Computed values

Q: What does r²SCAN give for a (010)-oriented Ti2ZnGa3 surface (space group Cmmm) (Ga termination above Ti)?
A: The azimuthally averaged tensile surface stress is 2.8 N/m.

Task: estimate the r²SCAN with HSE06 band edges result for N at the O position (NO) in rhombohedral perovskite BiAlO3.
Answer: zero-phonon line (ZPL) for electron capture at q = 0 2.53 eV, structural relaxation energy after a defect of charge 0 captures an electron 0.84 eV, average phonon energy ⟨ħω⟩ for electron trapping at a defect of charge 0 54 meV, Huang–Rhys factor S (lower bound, electron capture, q = 0) 15.5, classical barrier for nonradiative electron capture in the 0 charge state 0.86 eV and emission peak energy for radiative electron capture in charge state 0 1.69 eV

Task: estimate the r²SCAN+U+rVV10 result for a (001)-oriented NaMo6Cl13 surface (space group P-1) (Cl termination above Na, from the bulk band edges).
Answer: IP 6.5 eV

Task: estimate the r²SCAN result for a (210)-oriented TiCuSi surface (space group Pnma) (Si termination above Ti).
Answer: azimuthally averaged tensile surface stress 2.4 N/m

Task: estimate the HSE06 result for a (001)-oriented SrZnTi2O6 surface (space group C2/c) (a half-occupied layer of O termination above a half-occupied layer of O, Ti, O, SrZn, O, Ti, 2 O, 2 O and Ti, from the bulk band edges).
Answer: IP 7.2 eV

Task: estimate the r²SCAN with HSE06 band edges result for an O vacancy (VO) in Ba2CaPd3O6 (space group Fmmm) (32p position with fractional coordinates 0.19, 0.12, 0.4) (remark: further charges may be stable).
Answer: zero-phonon line for hole capture in charge state -1 2.10 eV, relaxation energy for hole capture in charge state -1 0.65 eV, mean phonon energy ħω for hole capture at q = -1 46 meV, crossing-point barrier for nonradiative multiphonon hole capture by the center in charge state -1 0.80 eV, peak photon energy emitted if hole capture by the -1 charge state is radiative 1.44 eV and free-to-bound emission linewidth at 300 K (hole capture in charge state -1) 0.48 eV

Q: What does r²SCAN with HSE06 band edges give for F at the O position (FO) in GaAl7O12 (space group R-3) (site (0.0, 0.16, 0.25), multiplicity 18, Wyckoff letter f) (remark: further charges may be stable)?
A: The number of unpaired electrons in the +1 charge state is 0.00 and the number of unpaired electrons in the 0 charge state is 1.

Q: What does r²SCAN+U give for a (010)-oriented La4Ti5Si4O22 surface (space group C2/m) (a half-occupied layer of Ti2O12 termination above La4Ti3Si4O10, from the bulk band edges)?
A: The conduction band minimum below the vacuum level is 3.5 eV.

Q: What does r²SCAN give for a (001)-oriented Ga7AlO12 surface (space group P-1) (O termination above 2 Ga, O and O)?
A: The filled surface-state position with respect to the VB maximum is 0.55 eV and the azimuthally averaged tensile surface stress is 0.5 N/m.

Q: What does HSE06 give for N on O's site next to a vacancy of Ga in InGaZnO4 (space group P2/m) (an ordered alloy) (remark: the host may rearrange around N_O–v_Ga(0); the host may rearrange around v_Ga(0); v_Ga can rearrange into a lower defect)?
A: The association energy (neutral defects, isolated defects minus complex) is 3.36 eV.

Task: estimate the r²SCAN with HSE06 band edges result for F at the O position (FO) in Tb2Ti2O5S2 (space group I4/mmm) (8g site at (0, 0.5, 0.1), under growth conditions most favorable to the defect) (remark: further charges may be stable).
Answer: formation energy in the +1 charge state with the Fermi level at the valence band maximum -1.10 eV

Task: estimate the r²SCAN result for Ga migration by the interstitial mechanism in InP (zinc-blende, charge +1).
Answer: three-dimensional diffusion barrier 1.09 eV